DFT results

monoclinic RbAuH<sub>4</sub> (C2/c, #15) was studied in r2SCAN, where its electrons per atom (filled shells, Rb 4p) equals 6.0, its band centre from the valence band top (filled shells, Rb 4p) equals -9.03 eV, its electrons per atom (filled shells, Au 5d) equals 9.4, its band centre from the valence band top (filled shells, Au 5d) equals -2.77 eV, its electrons per atom (filled shells, H 1s) equals 1.3 and its band centre from the valence band top (filled shells, H 1s) equals -1.67 eV.